First-principles data

| crystal | symmetry | theory | result |
|---|---|---|---|
| Ce2NpPuP4 (cerium neptunium plutonium phosphide) | P2/m | r2SCAN | shortest Np–P distance 2.89 Å; shortest Pu–P distance 2.90 Å; shortest Ce–P distance 2.94 Å |
| Tl2Zr3S6 (thallium zirconium sulfide) | C2/m | r2SCAN | shortest Zr–S distance 2.59 Å; shortest Tl–S distance 3.19 Å |
| C11H8Fe2O8S3 | P-1 | r2SCAN+rVV10 | shortest H–C distance 1.09 Å; shortest C–O distance 1.14 Å; shortest C–S distance 1.67 Å; shortest Fe–C distance 1.75 Å |
| Pr4Mg5Ge6 (praseodymium magnesium germanide) | Cmc21 | r2SCAN | shortest Ge–Ge bond length 2.56 Å; shortest Mg–Ge distance 2.62 Å; shortest Pr–Ge distance 3.05 Å |
| C28H22Cd3O20P4 | P-1 | r2SCAN+rVV10 | shortest H–O distance 1.00 Å; shortest H–C distance 1.08 Å; shortest C–O distance 1.23 Å; shortest C–C bond length 1.38 Å; shortest P–O distance 1.51 Å; shortest Cd–O distance 2.19 Å |
| La4RhSe3 | Cmmm | r2SCAN+rVV10 | shortest La–Rh distance 2.86 Å; shortest La–Se distance 3.01 Å |
| RhVSe4 (rhodium vanadium selenide) | Pmn21 | r2SCAN+rVV10 | shortest V–Se distance 2.32 Å; shortest Rh–Se distance 2.46 Å |
| Y2MgIr4Sn3 intermetallic | P-4m2 | r2SCAN | shortest Ir–Sn distance 2.57 Å; shortest Mg–Ir distance 2.68 Å; shortest Y–Ir distance 3.24 Å |
| Ba4SnF10 (barium tin fluoride) | I4/m | r2SCAN | shortest Sn–F distance 2.56 Å; shortest Ba–F distance 2.66 Å |
| LiLuPtPb intermetallic | F-43m | r2SCAN | shortest Li–Lu distance 2.91 Å; shortest Li–Pb distance 2.91 Å; shortest Lu–Pt distance 2.91 Å |
| Na2CdNiF6 (sodium cadmium nickel fluoride) | P21/c | r2SCAN+U | shortest Ni–F distance 2.00 Å; shortest Cd–F distance 2.20 Å; shortest Na–F distance 2.27 Å |
| CmMoO4Cl | Pc | r2SCAN | shortest Mo–O distance 1.74 Å; Cm–O nearest-neighbor distance 2.42 Å; Cm–Cl nearest-neighbor distance 2.91 Å |
| HfIr4Zn2Sn intermetallic | P4/mmm | r2SCAN | shortest Ir–Sn distance 2.70 Å; shortest Ir–Zn distance 2.70 Å; shortest Hf–Ir distance 2.74 Å |
| Ag2AsS3 | Imm2 | r2SCAN | shortest As–S distance 2.21 Å; shortest Ag–S distance 2.54 Å |
| Y2IrAuC (yttrium iridium gold carbide) | P4/mmm | r2SCAN | shortest Ir–C distance 1.92 Å; shortest Y–C distance 2.50 Å; shortest Y–Au distance 3.15 Å |
| YCoAg | Cmcm | r2SCAN | shortest Co–Co bond length 2.19 Å; shortest Co–Ag distance 2.80 Å; shortest Y–Co distance 2.91 Å |